First-principles data

Calculations on the ligand transfer O* + SOCl2 → O-SOCl* + Cl*, which hands Cl to a top Si atom (originally bonded to 4 O) on amorphous SiO₂ with a free OH coverage of 1.4 per nm² (1.45 nm² cell) with ωB97M-V//r2SCAN+rVV10 (remark: not checked against measurements; one patch of a glass that a learned potential made; the site is in a strained three-membered ring; the surface is metastable, as it has a lower form) yield an adsorption energy before reaction (negative if bound) of -0.83 eV and a reaction energy (from the separated reactants to the product) of -1.46 eV. Calculations on the reaction O-H* + Ru(tmm)(CO)3 → O-Ru(CO)3(tmm·H)* (Ru(tmm)(CO)3 = tricarbonyl(trimethylenemethane)ruthenium) at a full inhibitor layer of acetylacetone (enol) (bound by Hacac + OH* → C5H7O2* + H2O; 3.3 per nm²), less one molecule per cell, on amorphous HfO₂ surface with an OH density of 6.7 nm⁻² (1.19 nm² cell, gas at 10 Pa) with transition-state theory on HSE06-D3(BJ)//r2SCAN+rVV10 (remark: not checked against measurements; a higher saddle may lie on the way; an unconfirmed saddle; one patch of a glass that a learned potential made; the product can fall back, so it assumes a further step that takes 1 s; with estimated vibrations) yield a log10 of the net rate per site in s⁻¹, ignoring competing reactions (150 °C) of -27.6, a log10 of the net rate per site in s⁻¹, ignoring competing reactions (250 °C) of -25.1 and a log10 of the net rate per site in s⁻¹, ignoring competing reactions (350 °C) of -23.4. With optB88-vdW//rev-vdW-DF2, we obtain for the reaction Ir(Cp)* + O* → Ir* + cyclo[CH(O)CHCHCHCH]* on Ir(211) (remark: the same calculation in rev-vdW-DF2 missed its lab check; the saddle is only one stage's, and another may be higher; a much lower path may exist; DFT didn't follow the whole path) an activation barrier from the separately adsorbed reactants of 2.18 eV. With optB88-vdW on rev-vdW-DF2 geometries, we obtain for an ordered monolayer of the phosphonic acid C8H19O3P (R-PO(OH)2 → RPO3H* + ½ H2, R = octyl) on bare Ta(110) surface (5.21 molecules per nm², 2 per cell) (remark: this kind of calculation missed its lab check; such changes were mostly too negative; noisy by about 0.05 eV) a change in work function on coating of -2.59 eV. With HSE06 (partly with r2SCAN force constants) + T-matrix and Boltzmann transport, we obtain for the H interstitial (Hᵢ) in α-gallium oxide (space group R-3c, no. 167) (charge +1, no free-carrier scattering, 1e20 defects/cm³) (remark: the same calculation in r2SCAN missed its lab check on dopants that give free carriers; the defect's scattering is probably a little low) a mean phonon-defect scattering rate (1.5 THz) of 0.74 ns⁻¹, a mean phonon-defect scattering rate (2 THz) of 2.8 ns⁻¹, a mean phonon-defect scattering rate (3 THz) of 31 ns⁻¹, a mean phonon-defect scattering rate (4 THz) of 48 ns⁻¹, a mean phonon-defect scattering rate (6 THz) of 42 ns⁻¹ and a mean phonon-defect scattering rate (8 THz) of 83 ns⁻¹. With DD-r2SCAN, we obtain for the As–vacancy complex (AsC–VC) in cubic diamond (carbon) (in its lowest form at each charge) a transition level above valence band (0/-1) of 1.45 eV, a pressure coefficient of the transition level's height above the valence band (0/-1) of -1 meV/GPa and a pressure coefficient of the transition level's depth below the conduction band (0/-1) of 6 meV/GPa. Calculations on substitutional N on the O site in amorphous In-Zn-O (In:Zn = 2:1) (at an O site originally bonded to In at 2.09 Å, In at 2.09 Å, In at 2.12 Å) with HSE06 (remark: a learned potential made the glass; not checked against measurements, and a related check on crystals missed; one site in one model; includes a lasting rearrangement of the glass) yield a reaction energy of filling the O vacancy (negative if favourable) (from ½N2, charge 0 when empty and -1 when filled, Fermi level at the conduction band minimum) of 1.79 eV and a reaction energy of filling the O vacancy (negative if favourable) (from ½N2, charge +2 when empty and -1 when filled, Fermi level at the conduction band minimum) of 2.93 eV. Calculations on Ce-substituted HfO₂ (monoclinic, P21/c) with a Ce cation fraction of 6.25% (clamped to the polar phase's (111) plane at +1% biaxial strain, in its own lowest orientation, one quasi-random Hf30Ce2O64 cell) with r2SCAN+rVV10 (remark: not checked against measurements; the monoclinic phase is strongly distorted) yield an energy relative to the polar Pca21 film of 51.8 meV per formula unit. Calculations on an adlayer of MeCp on Hf/N-terminated HfN(100) (1.54 nm² cell) with r2SCAN+rVV10//rev-vdW-DF2 (remark: not checked against measurements) yield a mean formation energy per adsorbate (0.6 per nm², against CH4(g) and H2(g)) of 4.98 eV, a mean formation energy per adsorbate (1.3 per nm², against CH4(g) and H2(g)) of 5.03 eV, a mean formation energy per adsorbate (1.9 per nm², against CH4(g) and H2(g)) of 5.02 eV, a mean formation energy per adsorbate (2.6 per nm², against CH4(g) and H2(g)) of 5.05 eV and a mean formation energy per adsorbate (3.2 per nm², against CH4(g) and H2(g)) of 5.47 eV. Calculations on an unsupported 8-cation-layer Hf₀.₅Zr₀.₅O₂ (-101) slab cleaved from the monoclinic P21/c phase (Hf and Zr in alternate planes, with 3 × (O added as a peroxide) on each face per 35 Å² cell) with r2SCAN+rVV10 (remark: not checked against measurements; the k-mesh can miss a band edge) yield an electron affinity (from the bulk band edge, mean of both faces) of 4.20 eV. With r²SCAN, we obtain for an O atom (bonded to 4 In; to 3 In and 1 Ga without the defect; 3.07 Å from the defect) at an O vacancy holding one H (charge -1; as H on metal; the missing O was bonded to 4 In; nearest metals Ga at 1.6 Å, In at 2.2 Å, In at 2.3 Å, In at 2.6 Å and In at 3.7 Å) in amorphous indium-gallium oxide (3:1 In:Ga) (remark: not checked against measurements; a learned potential made the glass; it may ionize in a larger cell; metals trap two of the electrons, and in HSE06 such forms are almost never as stable as charge +1; without the cell's charged background, about 0.2 eV higher per unit of positive charge; with the core hole its sign may differ) an initial-state O 1s binding-energy shift (relative to its element's mean in the defect-free film) of -0.17 eV and an initial-state O 1s binding-energy shift (relative to the same atom without the defect) of -0.20 eV. With HSE06 (relaxed in HSE06), we obtain for an interstitial N2 molecule in amorphous In-Ga-Zn oxide (In:Ga:Zn = 2:1:3) (at a site beside a void where it rests at charge 0 as an N2 molecule, with N bonded to In at 2.60 Å, and N bonded to Zn at 2.42 Å, Fermi level at the conduction band minimum, against N2 gas) (remark: a learned potential made the glass; not checked against measurements; without dispersion; one site in one model; includes a lasting rearrangement of the glass) a formation energy (charge 0) of 2.72 eV.